At the r²SCAN level, K<sub>3</sub>RbGe<sub>2</sub>As<sub>4</sub> (#8) (uniaxial [100] strain of +1%) shows a min. optical phonon freq. at Γ (imag. as negative) of 59.95 cm-1. At the r²SCAN+rVV10 level, V<sub>2</sub>Ni<sub>5</sub>Pd (#139) shows a ΔE<sub>f</sub> of -0.13 eV/atom. According to optB86b-vdW, ordered Sc<sub>0.5</sub>Ga<sub>0.5</sub>N (#166) (uniaxially strained by +2.4% along [11-20], zero transverse strain) has a strain energy per atom of 7.162 meV per atom and an axial stress under uniaxial loading (tensile positive) of 9.162 GPa. According to GGA-PBEsol, PtPdNi2Si2 (P4mm) (+1.6% uniaxial strain along [001], other dimensions held) has a DOS near E<sub>F</sub> (about ±0.2 eV) of 0.173 states/eV per atom, a Drude plasma energy ħω_p averaged over directions of 3.527 eV, a ħω_p,ab of 3.696 eV, an intraband plasma energy for polarisation parallel to the c axis of 3.163 eV, a ρ × λ (directional average) of 26.88 10⁻¹⁶ Ω m² and a ρ<sub>0λ</sub> within the basal plane of 24.43 10⁻¹⁶ Ω m².